We ran DFT (r2SCAN) on C_O-F_O in sapphire (aluminum(III) oxide) (defect charge -3, C1 point symmetry) and found that its mean distance from C to 3 Al neighbours (for the defect's C, 80-site cell, one k-point) is 1.908 Å, its bond length F-Al (the shortest at the defect, 80-site cell, one k-point) is 1.781 Å and its net spin moment is 0 μB.